First-principles data

Task: estimate the r²SCAN+SOC result for monoclinic Cd₂SSeTe₂Zn₂ (Pm, monoclinic).
Answer: formation energy -0.6 eV atom⁻¹

Task: estimate the HSE06 result for rhombohedral AsCdInS (R3m, rhombohedral) (-1.5% uniaxial deformation along [0001]).
Answer: average strain perpendicular to the loading direction 0.385 %